Computed values

r2SCAN+rVV10 run on Co on Mo's site beside a vacancy of S in free-standing monolayer 2H-MoS2 (remark: a lower bound, as the guest's own compounds aren't counted; not checked against measurements) finished: formation energy when neutral (Mo-rich, with Co from hcp Co) = 3.86 eV, formation energy when neutral (S-rich, with Co from hcp Co) = 2.47 eV